Calculations on the ligand transfer F* + AlCl(CH3)2 → Cl* + AlF(CH3)2, which hands Cl to a top Al atom (originally bonded to 5 F; already with 1 Cl in place of as many F) on α-AlF3(01-12) at its fivefold site (1.92 nm² cell) with r²SCAN+rVV10 (remark: other bonds change too; the saddle covers only part of the step; the saddle may be that of another motion) yield a q_TS(F) of the reacting atom (Bader) of -0.90 e and a q_TS(Cl) of the reacting atom (Bader) of -0.81 e.

Calculations on the ligand transfer F* + PCl3 → Cl* + PFCl2, which hands Cl to a top Li atom (originally bonded to 5 F) on LiF (100) (1.18 nm² surface cell) with r²SCAN+rVV10 (remark: the saddle covers only part of the step) yield a q_TS(F) of the reacting atom (Bader) of -0.84 e, a q_TS(P) of the reacting atom (Bader) of 1.76 e and a q_TS(Cl) of the reacting atom (Bader) of -0.79 e.